First-principles data

[PBE] diamond cubic silicon, (1 1 0) surface, 13.6 Å film with H-terminated surfaces: surface energy referenced to the bulk and molecular H2 = 0.142 J/m²
[optB88-vdW] 3C-silicon carbide (F-43m), (1 1 0) surface, 9.2 Å film with H-terminated surfaces: surface energy referenced to the bulk and molecular H2 = 0.013 J/m²
[PET-OMat-S (machine-learned potential)] diamond-cubic germanium, (1 1 1) surface, 16.6 Å film with H-terminated surfaces: surface energy referenced to the bulk and molecular H2 = 0.227 J/m²
[RPBE] ordered Si0.5Ge0.5 (P3m1), (11-20) surface, 4.0 Å film with H-terminated surfaces (remark: doubtful: it includes the strain energy of another functional's geometry): surface energy referenced to the bulk and molecular H2 = 0.085 J/m²